DFT results

atomic bromine adsorbed as a layer on Al-terminated Al3Ti(110), 1.4 nm² cell / RPBE//rev-vdW-DF2 (remark: not checked against measurements) / average formation energy per adsorbate at a coverage of 0.7 nm⁻², relative to gas-phase Br2 -1.72 eV / average formation energy per adsorbate at a coverage of 2.9 nm⁻², relative to gas-phase Br2 -1.71 eV / average formation energy per adsorbate at a coverage of 4.3 nm⁻², relative to gas-phase Br2 -1.70 eV
adlayer of CH3C on the Al-terminated (110) surface of Al3Ta, 1.4 nm² cell / r2SCAN+rVV10//rev-vdW-DF2 (remark: not checked against measurements; may be too high, as it was run without spin) / mean energy of formation per adsorbate from CH4(g) and H2(g) at 0.7 per nm² 2.35 eV / mean energy of formation per adsorbate from CH4(g) and H2(g) at 2.9 per nm² 2.34 eV / mean energy of formation per adsorbate from CH4(g) and H2(g) at 4.3 per nm² 2.34 eV / mean energy of formation per adsorbate from CH4(g) and H2(g) at 5.7 per nm² 2.50 eV